1. diamond cubic Si, boron interstitial defect, charge 0, spin 1/2, about Cs symmetry, nucleus: Si with 4 Si at 2.35 to 2.36 Å, 5.61 Å from the atom with the most spin, mean of 2 alike: PBEsol on HSE06 geometries (remark: this charge is never the stable one) net spin on the atom (in its Voronoi cell) 0.020 electrons